DFT results

Cu2Al9 in P21/c, +2.25% shear strain between [010] and [100] by DFT-r2SCAN → density of states N(E) averaged over approximately EF ± 0.4 eV 0.318 states/eV per atom, σ_shear 0.665 GPa
Nb2Sn3SSe9 in P3m1 by PBEsol+DMFT → largest local d moment surviving at long times in the paramagnet 0.274 μB, largest unscreened (instantaneous) d-shell local moment 1.721 μB, ratio of the quasiparticle effective mass to the band mass 1.195
VNbFe4 in F-43m by PBEsol+SOC (remark: doubtful) → net magnetization 0.7 Bohr magnetons per atom
Ru2CoAl3 in P4/mmm by DFT-PBEsol → bulk modulus 209 GPa
FeRh4ZnIn2 in P4/mmm by DFT-r2SCAN → V/N 15 Å³/atom
TlVF8 in Amm2, [001] axis strained by +2%, remaining dimensions unchanged by evGW0@r2SCAN → calculated Eg (direct) 5.632 eV
3R-CaGe2 by DFT-PBEsol → V/N 23 Å³/atom
SnSiC2 in Pmm2 by DFT-r2SCAN → V/N 16 Å³/atom
Cs3H2F in Cmmm by rSCAN (remark: doubtful: it includes the strain energy of another functional's geometry) → energy relative to the ordered I4/mmm structure 0.393 meV per atom
Cd7Se3Te4 in R3m by DFT-r2SCAN → ΔHf -0.6 eV/atom
NaLa2TlSe4 in P2/m by PET-OMat-S (machine-learned potential) → bulk modulus 33 GPa
RuOCl2 in Immm by vdW-DF-cx → density of states N(E) averaged over approximately EF ± 0.2 eV 0.246 states/eV per atom, mean carrier speed at the Fermi energy 7.161 10⁵ m/s